formula & space group & case & functional & energy relative to the Pm-3m phase [meV atom⁻¹] \\
\hline
SrZrO3 & Imma & - & MACE-MPA-0 (machine-learned potential) & -50.09 \\
cubic PbZrO3 & Pm-3m & started as Pmmm & PBEsol & 0.00 \\
tausonite (SrTiO3) & - & started as Pmmm & PBEsol & 0.00 \\
h-WO3 & P6/mmm & - & PET-MAD-S 1.6 (machine-learned potential) & -2.75 \\